When Fe<sub>3</sub>Mn<sub>5</sub> (R32) is calculated with DFT-PBEsol (remark: doubtful: the cell and its end members may not have kept one structure), the mixing enthalpy (reference states: Mn and Fe, both in space group Pm-3n) is 38.40 meV/atom.

We ran MEAM (force field) on Fe<sub>5</sub>Mn<sub>3</sub> (R32) (remark: doubtful: the cell and its end members may not have kept one structure) and found that its mixing enthalpy (reference states: Mn and Fe, both in space group Pm-3n) is -25.91 meV/atom.